Compound & Symmetry & Functional & Density of states at the Fermi level [per eV per atom] \\
\hline
Ca1 Cu1 Ga1 Mg1 & C2/m, no. 12 & r2SCAN & 0.35 \\
Fe4 Ti5 V1 & P4/mmm, no. 123 & r2SCAN & 0.46 \\
Al3 Au1 Ca3 Si2 & P-62m, no. 189 & r2SCAN & 0.13 \\
Os4 Ta1 Ti5 & P4/mmm, no. 123 & r2SCAN & 0.45 \\
Cs4In3PuBr12 & Im-3m & r2SCAN+U & 0.080 \\
Ag3 Au6 Ga1 & P2_1/m, no. 11 & r2SCAN & 0.28 \\
Ca2 Ga1 Pt3 & R-3m, no. 166 & r2SCAN & 0.38 \\
Au3 Ca3 Cu1 & C2/m, no. 12 & r2SCAN & 0.48 \\
LaAlSn & I41md & r2SCAN & 0.14 \\
Ag3 Ba4 Zn1 & Pmm2, no. 25 & r2SCAN & 0.79 \\
Ni2 Sn2 Zr1 & P4/nmm, no. 129 & r2SCAN & 0.41 \\
Ga2 Pd1 Y2 & C2/m, no. 12 & r2SCAN & 0.52 \\